Computed values

| Formula | Space group | Case | Method | Remark | Result |
|---|---|---|---|---|---|
| MgRhSb(110) surface | F-43m, cubic | 6.6 Å film | r2SCAN | - | surface energy γ 1.0 J/m2 |
| Cu6SnO8 | Fm-3m, cubic | neutral native Cu interstitial, 30-atom cell | HSE12s | doubtful: the run may have ended in a false, metastable or unconverged electronic or spin state | density of states within about 0.4 eV of the Fermi energy 0.363 states/eV per atom |